DD-RSH-CAM predicts that a Mn interstitial in t-hafnium dioxide (remark: this charge state isn't settled) has a distance from the Mn atom to its nearest neighbour, O (charge +7) of 1.80 Å, a distance from the Mn atom to its nearest neighbour, O (charge +6) of 1.80 Å, a distance from the Mn atom to its nearest neighbour, O (charge +3) of 1.87 Å, a distance from the Mn atom to its nearest neighbour, O (charge +2) of 2.08 Å, a distance from the Mn atom to its nearest neighbour, O (charge +1) of 2.15 Å and a distance from the Mn atom to its nearest neighbour, O (charge 0) of 2.15 Å.